CsMo3S3 (P63/m), (0001) surface, 4.4 Å film; HISS+SOC; EA 3.62 eV